First-principles data

According to HISS, interstitial H in non-crystalline InGaZnO4 (simulation cell of 168 atoms, sample ID 3) (remark: a learned potential made the glass; the activation energy is too high, to judge by measurements; the highest saddle's energy is only estimated) has a percolation barrier for migration, referenced to the deepest site, charge +1 of 1.90 eV.